Compound  Symmetry  Functional  Result
Ba2Au3In4Bi  P-4m2, #115  r²SCAN  ε_2 at 3 eV excluding the intraband (Drude) term 12; ε_2 at 5 eV excluding the intraband (Drude) term 5.6
Y4ScZn5  P4/mmm, #123  r²SCAN  ε_2 at 0.5 eV excluding the intraband (Drude) term 17; ε_2 at 0.75 eV excluding the intraband (Drude) term 8.4; ε_2 at 1 eV excluding the intraband (Drude) term 12; ε_2 at 1.25 eV excluding the intraband (Drude) term 16; ε_2 at 1.5 eV excluding the intraband (Drude) term 21; ε_2 at 2 eV excluding the intraband (Drude) term 17
LaYAl6  R3m, #160  r²SCAN  ε_2 at 0.5 eV excluding the intraband (Drude) term 57; ε_2 at 0.75 eV excluding the intraband (Drude) term 34; ε_2 at 1 eV excluding the intraband (Drude) term 37; ε_2 at 1.25 eV excluding the intraband (Drude) term 39; ε_2 at 1.5 eV excluding the intraband (Drude) term 38; ε_2 at 2 eV excluding the intraband (Drude) term 31
Ca2HfZrP4  P2/m, #10  r²SCAN  ε_2 at 0.5 eV excluding the intraband (Drude) term 1.3; ε_2 at 0.75 eV excluding the intraband (Drude) term 0.41; ε_2 at 1 eV excluding the intraband (Drude) term 4.8; ε_2 at 1.25 eV excluding the intraband (Drude) term 18; ε_2 at 1.5 eV excluding the intraband (Drude) term 20; ε_2 at 2 eV excluding the intraband (Drude) term 15
LaMgAl3  I-4m2, #119  r²SCAN  ε_2 at 3 eV excluding the intraband (Drude) term 17; ε_2 at 5 eV excluding the intraband (Drude) term 6.5
HfMoZn4  F-43m  r²SCAN  ε_2 at 3 eV excluding the intraband (Drude) term 20; ε_2 at 5 eV excluding the intraband (Drude) term 7.8
WRh2Pt  Amm2, #38  r²SCAN  ε_2 at 3 eV excluding the intraband (Drude) term 38; ε_2 at 5 eV excluding the intraband (Drude) term 10
Hf5Al3N  P6_3/mcm, #193  r²SCAN  ε_2 at 3 eV excluding the intraband (Drude) term 12; ε_2 at 5 eV excluding the intraband (Drude) term 7.9